Calculated properties

Crystal & Symmetry & Case & Theory & Remark & Result \\
\hline
ordered HfGa₀.₅Al₁.₅ & R3̄m, no. 166 & neutral aluminum antisite on the hafnium site, calculated in a cell of 24 atoms & r2SCAN meta-GGA & - & near-Fermi-level density of states (DOS, window half-width ≈ 0.4 eV) 0.353 states/eV per atom \\
La-Y-Pt compound LaYPt₂ & Amm2, no. 38 & (010) surface plane, 5.7 Å slab & PET-OMAD-S (machine-learned potential) & - & E_surf 1.30 J/m² \\
InGa₆P₃As₄ & R3m, no. 160 & iron-for-gallium substitution (site 1 of 6), 1 out of 18 & HSE06 hybrid DFT & - & substitution energy E_sub 1.32 eV \\
Sr₂CuGe₂O₇ & P4̄2₁m, no. 113 & (100) surface plane, 4.1 Å slab & SOGGA & - & largest local spin magnetic moment μ_spin 0.524 μB \\
Sc-Cu-In compound ScCu₉In₂ & C2/m, no. 12 & neutral hydrogen interstitial, 36 atoms per supercell, pure elements as reference & PET-MAD-S 1.6 (machine-learned potential) & - & defect formation enthalpy ΔHf 0.11 eV \\
Y6GaAs2Se3 & C2/m & neutral C interstitial, 36-atom cell, from the pure elements & PET-OMat-S (machine-learned potential) & - & defect formation enthalpy ΔHf 1.25 eV \\
Au-Ag-Zn compound Au₂AgZn & P4/mmm, no. 123 & (110) surface plane, 8.3 Å slab & HSE12s & - & calculated energy band gap 0.00 eV \\
gallium aluminum oxide (GaAlO₃) & P2₁/m, no. 11 & - & MACE-MPA-0+D3(BJ) (machine-learned potential) & - & volume 10.8 Å³ per atom \\
Sc₄BiAsSe₂ & P2/m, no. 10 & sulfur-for-selenium substitution (site 2 of 2), 1 out of 8 & MS-B86bl & - & near-Fermi-level density of states (DOS, window half-width ≈ 0.4 eV) 0.414 states/eV per atom \\
Mg-Pd-Ga-Al compound Mg₃PdGa₂Al₃ & P6̄2m, no. 189 & (101̄0) surface plane, 17.8 Å slab & HSE06 hybrid DFT & doubtful: it includes the strain energy of another functional's geometry & E_surf 1.00 J/m² \\
Co-Ni-Ag compound Co₃Ni₂Ag & P6̄m2, no. 187 & (112̄0) surface plane, 7.6 Å slab & EAM (force field) & - & E_surf 1.65 J/m² \\
Nb-Co-Ag compound NbCo₄Ag & F4̄3m, no. 216 & - & HSE06 hybrid DFT & - & magnetic moment per atom 1.02 μ_B/atom \\